Task: estimate the r2SCAN+rVV10 result for the reaction GaMe3 → GaMe2* + Me* (GaMe3 = trimethylgallium) on clean TiN(100) surface (1.16 nm² cell) (remark: the saddle may be that of another motion).
Answer: Ga-C distance at the transition state (a bond that the reaction breaks) 3.66 Å and lower bound on the transition state's imaginary frequency 30 cm-1